Calculated properties

HISS run on low-density a-InGaZnO4 (5.53 g/cm³) with interstitial H, Fermi level at the conduction band edge, relative to ½H2 (remark: a learned potential made the glass; not checked against measurements) finished: standard deviation over sites of the formation energy (charge +1) = 0.29 eV, standard deviation over sites of the formation energy (charge -1, counting only the hydride at -1) = 0.34 eV